Within vdW-DF3-opt2, AlBNP (P3m1) (ε$_{biax}$ = +1.5% in the (0001) plane) is found to have an energy difference ΔE with respect to the unstrained lattice of 6.689 meV atom⁻¹ and a ⟨σ$_∥$⟩ (tension positive) of 6.074 GPa.